Calculated properties

compound  case  functional  remark  intrinsic-atomic-orbital (IAO) charge of Zn (ground state) [e]
amorphous Al2O3 on amorphous InGaZnO4  Zn atom (bonded to 1 H at 1.79 Å and 3 O at 1.90 to 2.04 Å; bonded to the added H; 1.7 Å into the amorphous InGaZnO4 from the interface) at an O vacancy with added 2 H (charge +2; 1.7 Å into the amorphous InGaZnO4 from the interface) in a stack  HSE06  one small model of the interface  1.51
SiO$_2$ on InGaZnO$_4$ (both amorphous)  Zn atom (bonded to 4 O at 1.88 to 2.08 Å; 2.0 Å from the defect's centre; 1.1 Å into the amorphous InGaZnO4 from the interface) at an O vacancy (charge +2; 2.2 Å into the amorphous InGaZnO4 from the interface) in a stack  HSE06  one small model of the interface; includes a wider rearrangement of the stack; an unsure alignment; the defect has rebonded away from its first site  1.53